First-principles data

amorphous In-Ga oxide (In:Ga = 1:5), O atom (bonded to 3 Ga; 2.71 Å from the defect) at interstitial H (charge -1; as H on metal; nearest metals Ga at 1.6 Å, In at 2.1 Å, Ga at 3.0 Å, Ga at 3.0 Å and Ga at 3.3 Å) by r2SCAN (remark: such values missed their lab check; a learned potential made the glass; usually not the lowest form at this charge) -> ¹⁷O NMR quadrupolar coupling parameter C_Q 5.77 MHz, asymmetry parameter η of the electric field gradient tensor 0.17